Computed values

| Compound | System | Method | Remark | Result |
|---|---|---|---|---|
| (2×1)-reconstructed Si₀.₅Ge₀.₅(100) with each dimer atom capped by a single H | O atom (in C9H21O3Ti; bonded to C and Ti; one of 3 alike) of the adsorbed product of the step Si-H* + Ti(OiPr)4 → Si-Ti(OiPr)3* + iPrOH, coverage 0.82 per nm² | HSE06 ΔSCF on r2SCAN+rVV10 geometries | its lab check passed, but had no case like this; one random arrangement of the alloy; the product may have lower forms | O 1s binding energy (referenced to the vacuum level of the adsorbate-free surface, calibrated to one measured line) 536.03 eV |
| clean Y₂O₃(111) (bixbyite, space group Ia-3) | surface O atom (bonded to H and 3 Y; 0.2 Å above the adsorbate-free surface's top heavy atom) beside reacted acetylacetone (enol) (split into C5H7O2 (on Y) and H (on O)), coverage 0.52 per nm² | HSE06 ΔSCF on r2SCAN+rVV10 geometries | its lab check passed, but had no case like this; other products may be lower | O 1s binding energy (referenced to the vacuum level of the adsorbate-free surface, calibrated to one measured line) 536.48 eV; O 1s binding energy shift relative to the substrate peak 2.73 eV |
| amorphous Al2O3 with 7.2 OH per nm² | O atom (bonded to C and Si) of intact adsorbed SiPh(OMe)3, coverage 0.45 per nm² | PBEsol ΔSCF on r2SCAN+rVV10 geometries | its lab check passed, but had no case like this; one small patch, and a learned potential made the glass; the surface is metastable, as it has a lower form | O 1s binding energy (referenced to the vacuum level of the adsorbate-free surface, calibrated to one measured line) 538.02 eV; O 1s binding energy shift relative to the substrate peak 1.98 eV |
| amorphous HfO2 with 6.7 F per nm² | surface O atom (bonded to O and 3 Hf; 4.7 Å below the adsorbate-free surface's top heavy atom; one of 2 alike) beside reacted ClF3 (split into ClF2 (on Hf) and F (on Hf)), coverage 0.84 per nm² | r2SCAN ΔSCF on r2SCAN+rVV10 geometries | its lab check passed, but had no case like this; one small patch, and a learned potential made the glass; the surface is metastable, as it has a lower form; other products may be lower; less sure, as electrons probably drifted into a level that the hole pulls down | O 1s binding energy (referenced to the vacuum level of the adsorbate-free surface, calibrated to one measured line) 538.07 eV; O 1s binding energy shift relative to the substrate peak 2.44 eV; final-state contribution to the O 1s core-level shift relative to the substrate peak 0.14 eV |
| α-cristobalite SiO2(101) with 4.9 single silanols per nm² | surface O atom (bonded to Si, and to Si of the adsorbate; 0.3 Å below the adsorbate-free surface's top heavy atom) beside the adsorbed product of the step O-SiMe(OMe)2* + O3 → O-Si(OMe)2(OOOMe)* (earlier: SiMe(OMe)3 binds at O-H and loses OMe as MeOH), coverage 0.61 per nm² | HSE06 ΔSCF on r2SCAN+rVV10 geometries | its lab check passed, but had no case like this; the product may have lower forms | O 1s binding energy (referenced to the vacuum level of the adsorbate-free surface, calibrated to one measured line) 538.27 eV; O 1s binding energy shift relative to the substrate peak 0.31 eV |
| hydroxylated wurtzite ZnO(101̄0) with 3.0 terminal OH, 3.0 bridging OH and 3.0 H₂O per nm² | O atom (in C2H3O2; bonded to C; accepting 2 H bonds from O) of reacted acetic acid (split into C2H3O2 (on Zn) and H (on O)), coverage 0.75 per nm² | HSE06 ΔSCF on r2SCAN+rVV10 geometries | other products may be lower | O 1s binding energy (referenced to the vacuum level of the adsorbate-free surface, calibrated to one measured line) 536.46 eV; O 1s binding energy shift relative to the substrate peak 1.51 eV |
| bare h-La₂O₃(0001) | surface O atom (bonded to 2 La, and to C of the adsorbate; 1.6 Å above the adsorbate-free surface's top heavy atom) beside reacted hexafluorobutadiene (split into 3 × F (on La) and C4F3 (on La and O)), coverage 0.83 per nm² | HSE06 ΔSCF on r2SCAN+rVV10 geometries | its lab check passed, but had no case like this; other products may be lower; a little less sure, as it converged slowly | O 1s binding energy (referenced to the vacuum level of the adsorbate-free surface, calibrated to one measured line) 537.86 eV |
| bixbyite (Ia-3) In₂O₃ with a hydroxylated (111) face carrying bridging OH at an areal density of 3.4 nm⁻² | O atom (in CH4InO; bonded to H and In; accepting an H bond from O) of the adsorbed product of the step O-InMe2* + H2O → O-InMe(OH)* + CH4 (earlier: InMe3 binds at O-H and loses Me as CH4), coverage 0.56 per nm² | PBEsol ΔSCF on r2SCAN+rVV10 geometries | its lab check passed, but had no case like this; the product may have lower forms | O 1s binding energy (referenced to the vacuum level of the adsorbate-free surface, calibrated to one measured line) 535.90 eV; O 1s binding energy shift relative to the substrate peak 1.84 eV |
| OH-terminated β-Ga₂O₃(010) with 5.8 terminal and 5.8 bridging hydroxyls per nm² | surface O atom (bonded to 2 H and Ga; donating 2 H bonds to O; 0.1 Å below the adsorbate-free surface's top heavy atom) beside reacted MoF6 (split into F5MoO (with O from the slab, on Ga) and F (on Ga)), coverage 0.73 per nm² | PBEsol ΔSCF on r2SCAN+rVV10 geometries | its lab check passed, but had no case like this; other products may be lower | O 1s binding energy (referenced to the vacuum level of the adsorbate-free surface, calibrated to one measured line) 537.88 eV; O 1s binding energy shift relative to the substrate peak 2.11 eV |
| bare anatase TiO2(101) | surface O atom (bonded to 2 Ti, and to Hf of the adsorbate; level with the adsorbate-free surface's top heavy atom; one of 2 alike) beside intact adsorbed HfCl4, coverage 0.86 per nm² | r2SCAN ΔSCF on r2SCAN+rVV10 geometries | its lab check passed, but had no case like this | O 1s binding energy (referenced to the vacuum level of the adsorbate-free surface, calibrated to one measured line) 535.78 eV; O 1s binding energy shift relative to the substrate peak 0.20 eV; O 1s CLS in the initial-state approximation, relative to the substrate peak -0.04 eV; final-state contribution to the O 1s core-level shift relative to the substrate peak 0.24 eV |
| Ir(111), with a quarter layer of O in fcc hollows (2×2) | surface O atom (bonded to H and Ir, and to Si of the adsorbate; 1.1 Å above the adsorbate-free surface's top heavy atom) beside reacted SiH2(NMe2)2 (split into C4H12N2Si (on Ir and O), H (on O) and H (on Ir)), coverage 0.98 per nm² | r2SCAN ΔSCF on r2SCAN+rVV10 geometries | its lab check passed, but had no case like this; other products may be lower | O 1s binding energy (referenced to the Fermi level, calibrated to one measured line) 531.96 eV |
| bare diamond(100) with an (2×1) reconstruction of symmetric dimers | O atom (in C2H3O2; bonded to C, and to C of the surface; one of 2 alike) of reacted acetic acid (split into C2H3O2 (on C) and H (on C)), coverage 0.99 per nm² | r2SCAN ΔSCF on r2SCAN+rVV10 geometries | other products may be lower | O 1s binding energy (referenced to the vacuum level of the adsorbate-free surface, calibrated to one measured line) 537.50 eV |
| amorphous HfO₂ film with TaN(001) top and bottom electrodes and 4.8 × 10¹⁴ cm⁻² of extra oxygen | added O atom (bonded to 1 Ta at 2.02 Å and 2 Hf at 2.12 Å; 1.9 Å into the amorphous HfO2 from the electrode's outer plane) at interstitial O (1.9 Å into the amorphous HfO2 from the electrode's outer plane) in a stack | PBEsol ΔSCF on r2SCAN geometries | atoms' shifts narrowly missed their lab check; one small model of the interface; the stack has a lower, rebuilt form; includes a wider rearrangement of the stack; the oxide's binding energies are probably too high | O 1s BE (vs. EF, calibrated to one measured line) 530.23 eV |
| a-Ta₂O₅ (4.7 OH/nm²) | surface O atom (bonded to 2 Ta, and to Hf of the adsorbate; 1.7 Å below the adsorbate-free surface's top heavy atom) beside the adsorbed product of the step O-Hf(NEtMe)3* + H2O → O-Hf(NEtMe)2(OH)* + HNEtMe (earlier: Hf(NEtMe)4 binds at O-H and loses NEtMe as HNEtMe), coverage 0.79 per nm² | HSE06 ΔSCF on r2SCAN+rVV10 geometries | its lab check passed, but had no case like this; one small patch, and a learned potential made the glass; the surface is metastable, as it has a lower form; the product may have lower forms | O 1s binding energy (referenced to the vacuum level of the adsorbate-free surface, calibrated to one measured line) 535.19 eV; O 1s binding energy shift relative to the substrate peak -0.13 eV |
| β-Si₃N₄(0001) termination carrying 6.0 OH + 6.0 NH per nm² | O atom (bonded to C and Al; accepting 2 H bonds from O) of intact adsorbed AlMe2(OiPr), coverage 0.67 per nm² | PBEsol ΔSCF on r2SCAN+rVV10 geometries | its lab check passed, but had no case like this; the surface is metastable, as it has a lower form | O 1s binding energy (referenced to the vacuum level of the adsorbate-free surface, calibrated to one measured line) 536.84 eV |
| clean (100)-oriented TiN surface | O atom (in CO; bonded to C) of the adsorbed product of the step CoCp(CO)2 → Co(C5H5)(CO)* + CO*, coverage 0.86 per nm² | PBEsol ΔSCF on r2SCAN+rVV10 geometries | its lab check passed, but had no case like this; the product may have lower forms | O 1s binding energy (referenced to the Fermi level, calibrated to one measured line) 533.07 eV |
| AlN(101̄0) with coadsorbed NH₂ and H, one on each first-layer Al and N atom, respectively | O atom (in C3H10AlN2O; bonded to C and Al; accepting 2 H bonds from N) of the adsorbed product of the step N-AlMe(OiPr)* + N2H4 → N-Al(OiPr)(NHNH2)* + CH4 (earlier: AlMe2(OiPr) monomer binds at N-H and loses Me as CH4), coverage 1.08 per nm² | r2SCAN ΔSCF on r2SCAN+rVV10 geometries | its lab check passed, but had no case like this; the product may have lower forms | O 1s binding energy (referenced to the vacuum level of the adsorbate-free surface, calibrated to one measured line) 535.18 eV |
| hydroxylated monoclinic ZrO₂(1̄11) surface (4.5 bridging OH/nm²) | surface O atom (bonded to 3 Zr, and to Hf of the adsorbate; 0.8 Å below the adsorbate-free surface's top heavy atom) beside intact adsorbed Hf(NMe2)4, coverage 0.75 per nm² | HSE06 ΔSCF on r2SCAN+rVV10 geometries | its lab check passed, but had no case like this; a bond of the surface opens | O 1s binding energy (referenced to the vacuum level of the adsorbate-free surface, calibrated to one measured line) 534.65 eV; O 1s binding energy shift relative to the substrate peak 0.01 eV |
| TiSi₂(001) (Strukturbericht C54, clean surface) | O atom (bonded to 2 Si and Ti of the surface) of reacted SO2 (split into 2 × O (on Si and Ti) and S (on Si and Ti)), coverage 0.64 per nm² | RPBE ΔSCF on r2SCAN+rVV10 geometries | its lab check passed, but had no case like this; the thin slab distorts; the surface is metastable, as it has a lower form; other products may be lower | O 1s binding energy (referenced to the Fermi level, calibrated to one measured line) 531.26 eV |
| clean (110)-oriented In₀.₅Ga₀.₅As surface | O atom (in O2; bonded to O, and to As of the surface) of reacted O3 (split into O2 (on As and Ga) and O (on As and Ga)), coverage 0.69 per nm² | r2SCAN ΔSCF on r2SCAN+rVV10 geometries | its lab check passed, but had no case like this; the alloy is an ordered stand-in; other products may be lower; less sure, as electrons probably drifted into a level that the hole pulls down | O 1s binding energy (referenced to the vacuum level of the adsorbate-free surface, calibrated to one measured line) 536.55 eV |
| adsorbate-free W (110) facet | O atom (bonded to C, and to 2 W of the surface) of intact adsorbed CF3COOH, coverage 0.88 per nm² | r2SCAN ΔSCF on r2SCAN+rVV10 geometries | its lab check passed, but had no case like this | O 1s binding energy (referenced to the Fermi level, calibrated to one measured line) 531.72 eV |
| amorphous Ta₂O₅ film with TiN(001) top and bottom electrodes and 5.2 × 10¹⁴ cm⁻² of extra oxygen | O atom (bonded to 1 Al at 1.79 Å and 1 Ta at 1.87 Å with an angle of 144°; bonded to the added Al; 2.0 Å into the amorphous Ta2O5 from the electrode's outer plane) at Al on Ti's site (0.3 Å outside the electrode's outer plane) in a stack | PBEsol ΔSCF on r2SCAN geometries | atoms' shifts narrowly missed their lab check; one small model of the interface; the oxide's binding energies are probably too high | O 1s BE (vs. EF, calibrated to one measured line) 529.90 eV |
| amorphous InGaZnO4 with 6.9 OH per nm² | surface O atom (bonded to Ga and In, and to Sn of the adsorbate; 0.3 Å below the adsorbate-free surface's top heavy atom) beside the adsorbed product of the step O-Sn(NMe2)3* + H2O → O-Sn(NMe2)2(OH)* + HNMe2 (earlier: Sn(NMe2)4 binds at O-H and loses NMe2 as HNMe2), coverage 0.86 per nm² | r2SCAN ΔSCF on r2SCAN+rVV10 geometries | its lab check passed, but had no case like this; one small patch, and a learned potential made the glass; the surface is metastable, as it has a lower form; the product may have lower forms | O 1s binding energy (referenced to the vacuum level of the adsorbate-free surface, calibrated to one measured line) 534.91 eV; O 1s binding energy shift relative to the substrate peak 0.36 eV; O 1s CLS in the initial-state approximation, relative to the substrate peak 0.13 eV; final-state contribution to the O 1s core-level shift relative to the substrate peak 0.23 eV |
| clean (111)-oriented Cu₂O surface | surface O atom (bonded to Cu, and to C and Ga of the adsorbate; 1.1 Å above the adsorbate-free surface's top heavy atom) beside reacted GaMe3 (split into C2H6Ga (on O) and CH3O (with O from the slab, with no bond to the surface)), coverage 0.81 per nm² | HSE06 ΔSCF on r2SCAN+rVV10 geometries | its lab check passed, but had no case like this; another termination may be more stable; the surface is metastable, as it has a lower form; includes a rearrangement of the slab; other products may be lower | O 1s binding energy (referenced to the vacuum level of the adsorbate-free surface, calibrated to one measured line) 536.52 eV; O 1s binding energy shift relative to the substrate peak 0.85 eV |
| bare cubic TaN(100), distorted | O atom (bonded to C, and to Ta of the surface; one of 4 alike) of intact adsorbed dicobalt hexacarbonyl tert-butylacetylene, coverage 0.65 per nm² | r2SCAN ΔSCF on r2SCAN+rVV10 geometries | its lab check passed, but had no case like this; the thin slab distorts; the surface is metastable, as it has a lower form; a lower magnetic state wasn't used; partly dissociated, with a bond stretched by over 18%; the slab is probably too thin, so it may be 0.4 eV off | O 1s binding energy (referenced to the Fermi level, calibrated to one measured line) 532.04 eV |
| bare Ge(100) p(2×2) surface with tilted dimers | O atom (in MoO2; bonded to Mo) of the adsorbed product of the step MoO2Cl* → MoO2* + Cl* (earlier: MoO2Cl2 dissociates at its bond to Cl), coverage 0.78 per nm² | PBEsol ΔSCF on r2SCAN+rVV10 geometries | its lab check passed, but had no case like this; the product may have lower forms; less sure, as electrons probably drifted into a level that the hole pulls down | O 1s binding energy (referenced to the vacuum level of the adsorbate-free surface, calibrated to one measured line) 534.97 eV |
| Si(100)-(2×1), with one OH and one H on each dimer, and every OH on the same side of the row | O atom (in a molecule with no bond to the surface; bonded to H and C; donating an H bond to O) of intact adsorbed EtCOOH, coverage 0.85 per nm² | HSE06 ΔSCF on r2SCAN+rVV10 geometries | the surface is metastable, as it has a lower form; at best metastable, as a reacted form is lower | O 1s binding energy (referenced to the vacuum level of the adsorbate-free surface, calibrated to one measured line) 538.08 eV |
| adsorbate-free Co (0001) facet | O atom (bonded to C, and to 3 Co of the surface) of intact adsorbed acetone, coverage 1.19 per nm² | r2SCAN ΔSCF on r2SCAN+rVV10 geometries | - | O 1s binding energy (referenced to the Fermi level, calibrated to one measured line) 531.39 eV |
| TiN(001)/m-ZrO₂(010)/TiN(001) stack with 5.5 extra O atoms per nm² | O atom (bonded to 1 Al at 1.71 Å and 2 Zr at 1.99 to 2.74 Å; bonded to the added Al; 2.1 Å into the monoclinic ZrO2(010) from the electrode's outer plane) at Al on Ti's site (1.0 Å outside the electrode's outer plane) in a stack | r2SCAN ΔSCF | atoms' shifts narrowly missed their lab check; one small model of the interface; atoms move off their sites; the oxide's binding energies are probably too high | O 1s BE (vs. EF, calibrated to one measured line) 530.34 eV |